DFT results

With rev-vdW-DF2, we obtain for the fragmentation of Ta(CH3CH(CH2)CH3)(CH3)3Cl into Ta(CH3)3Cl and CH3CH(CH2)CH3 (all adsorbed) on the aluminum-terminated (110) facet of Al3Ta a d_TS(Ta-C), breaking bond of 3.19 angstrom, an absolute value of the transition-state imaginary frequency, frozen slab of 77 cm-1, a net charge on the adsorbate at the saddle point (Bader partitioning) of -2.03 e and a zero-point energy correction to the forward activation energy of -0.03 eV.